tetragonal Al3 Co2 Cu1 (P4/mmm), -0.75% biaxial strain in the (100) plane by r²SCAN+rVV10 => N(E) within ~0.2 eV of E_F 0.371 states/eV per atom, energy difference ΔE with respect to the unstrained lattice 1.267 meV/atom, ⟨σ_∥⟩ (tension positive) -2.337 GPa
monoclinic Ga1 In1 Ta4 (C2/m), -1% biaxial strain in the (001) plane by r2SCAN => N(E) within ~0.2 eV of E_F 0.773 states/eV per atom, energy difference ΔE with respect to the unstrained lattice 2.614 meV/atom, ⟨σ_∥⟩ (tension positive) -2.389 GPa
hexagonal In3 Ni2 Zr1 (P6/mmm) by LDA => N(E) within ~0.2 eV of E_F 0.526 states/eV per atom
NbZn2Co (P4/mmm) by r2SCAN => N(E) within ~0.2 eV of E_F 0.706 states/eV per atom, Fermi-surface average of v_F 4.305 10⁵ m/s, Hill shear modulus 54.87 GPa, E_VRH 148.3 GPa, C11 210.8 GPa, C12 186.6 GPa
TiPt2S2Se4 (P3m1) by HSE06+D3(BJ) => N(E) within ~0.2 eV of E_F 0.106 states/eV per atom
monoclinic Pd2 Se6 W1 (C2/m) by optB88-vdW => N(E) within ~0.2 eV of E_F 0.665 states/eV per atom
PuOs2 (Fd-3m) by PBEsol => N(E) within ~0.2 eV of E_F 2.183 states/eV per atom, spin polarisation of the electronic states near the Fermi level 75.44 %, Hill shear modulus 36.84 GPa, E_VRH 105.1 GPa, C11 273.0 GPa, C12 220.2 GPa
hexagonal MnNiSi, at 6 GPa by SOGGA11 => N(E) within ~0.2 eV of E_F 0.646 states/eV per atom, spin polarisation of the electronic states near the Fermi level -5.75 %, largest single-site spin moment (m_max) 2.303 μ_B
cubic Li1 Pd2 Sb1 (Fm-3m), on the lattice of YPd2Sb by sX-LDA => N(E) within ~0.2 eV of E_F 0.365 states/eV per atom, Fermi-surface average of v_F 8.843 10⁵ m/s
tetragonal C2 Fe2 La1 (I4/mmm) by WC => N(E) within ~0.2 eV of E_F 0.677 states/eV per atom
Ga3AlN2As2 (Pm), +2% biaxial strain in the (001) plane, other dimensions held by MS0 => N(E) within ~0.2 eV of E_F 0.022 states/eV per atom
SrCaFeGeO6 (F-43m) by AM05 => N(E) within ~0.2 eV of E_F 0.316 states/eV per atom, spin polarisation of the electronic states near the Fermi level -10.22 %, largest single-site spin moment (m_max) 3.029 μ_B
rocksalt mercury monoxide (Fm-3m), at 4 GPa by HSE12s => N(E) within ~0.2 eV of E_F 0.211 states/eV per atom, Fermi-surface average of v_F 3.554 10⁵ m/s
orthorhombic Co2 Fe4 Ni3 Pt1 (Amm2), at 3 GPa by r2SCAN => N(E) within ~0.2 eV of E_F 0.668 states/eV per atom, spin polarisation of the electronic states near the Fermi level -62.14 %, largest single-site spin moment (m_max) 3.048 μ_B
tetragonal Ba1 Sb2 Zn1 (P4/nmm) by r²SCAN+SOC => N(E) within ~0.2 eV of E_F 0.151 states/eV per atom
hexagonal Co3 Mo1 (P-6m2) by r²SCAN+SOC => N(E) within ~0.2 eV of E_F 0.964 states/eV per atom, largest single-site spin moment (m_max) 1.878 μ_B, largest magnitude of the atomic orbital moment μ_L 0.098 μ_B